Computed values

## PbSi4C2Ge3 [#160], ε_biax = +2.4% in the (0001) plane
rev-vdW-DF2 results
perpendicular strain ε⊥ along the (0001) normal: -0.777 %

## ReMoS2Te2 [P3m1], +1% biaxial strain in the (0001) plane
PBE+D3(BJ) results
perpendicular strain ε⊥ along the (0001) normal: -0.679 %

## MgRh6P4 [P-6m2], -1% biaxial strain in the (0001) plane
DFT (r2SCAN) results
perpendicular strain ε⊥ along the (0001) normal: 1.209 %

## In2SSe2 [P-3m1], +2% biaxial strain in the (0001) plane
r²SCAN+D3(BJ) results
perpendicular strain ε⊥ along the (0001) normal: -1.541 %

## Sb2Te3 [R-3m], +2% biaxial strain in the (0001) plane
PBE+D3(BJ) results
perpendicular strain ε⊥ along the (0001) normal: -2.150 %

## MoCrC2 [#194], ε_biax = -2% in the (0001) plane
DFT-PBEsol results
perpendicular strain ε⊥ along the (0001) normal: 1.062 %

## Cd2ZnSeTe2 [#156], ε_biax = +1.5% in the (0001) plane
DFT-PBEsol results
perpendicular strain ε⊥ along the (0001) normal: -1.152 %

## TiCrC2 [#166], ε_biax = +0.5% in the (0001) plane
DFT-PBEsol results
perpendicular strain ε⊥ along the (0001) normal: -0.312 %